Calculated properties

the gas-phase reaction Zr(MeCp)2Me(OMe) + NH3 → Zr(MeCp)2(NH2)(OMe) + CH4
functional: PBE0-D3(BJ)
remark: not checked against measurements; the barrier from the reactants' complex may be much higher
activation enthalpy at 298 K (one step, from separated reactants): 82.2 kJ/mol
activation entropy at 298 K and 1 bar (one step, from separated reactants): -162 J/(mol K)

the gas-phase reaction Zr(OtBu)4 + H2O → Zr(OH)(OtBu)3 + tBuOH
functional: ωB97M(2)//PBE0-D3(BJ)
remark: not checked against measurements; the saddle lies below the separated products; the reactants first form a complex; the barrier from the reactants' complex may be much higher
activation enthalpy at 298 K (one step, from separated reactants): -8.2 kJ/mol